{"compound": "VNi₅", "space_group": "P6̄2m, No. 189", "method": "HSE06", "density of states within about 0.2 eV of the Fermi level [states/eV per atom]": 0.672}
{"compound": "OsPdAs", "space_group": "F4̄3m, No. 216", "method": "optB88-vdW", "density of states within about 0.2 eV of the Fermi level [states/eV per atom]": 0.464, "mean Fermi velocity [10⁵ m/s]": 6.820}
{"compound": "famatinite-type Cu₃AsSe₄", "system": "-0.8% uniaxial strain along [001]", "method": "PBEsol", "density of states within about 0.2 eV of the Fermi level [states/eV per atom]": 0.331, "energy relative to the unstrained cell [meV/atom]": 0.184, "uniaxial stress, positive in tension [GPa]": -0.333}
{"compound": "Ca₂AuCuP₂", "space_group": "P6̄m2, No. 187", "method": "PBEsol+D3", "density of states within about 0.2 eV of the Fermi level [states/eV per atom]": 0.208}